Simulation summary

According to HSE06 on r2SCAN geometries, an O atom (bonded to 3 In and 1 Zn; 2.53 Å from the defect) at an O vacancy holding one H (charge -1; as H on metal; the missing O was bonded to 3 In and 1 Zn; nearest metals Zn at 1.7 Å, In at 2.0 Å, In at 2.3 Å, In at 2.3 Å and Zn at 3.0 Å) in amorphous InGaZnO4 (remark: such values missed their lab check; a learned potential made the glass; it may ionize in a larger cell; metals trap two of the electrons, and in HSE06 such forms are almost never as stable as charge +1; the sign means little, as η is near 1) has a quadrupole coupling C_Q of ¹⁷O of 2.03 MHz.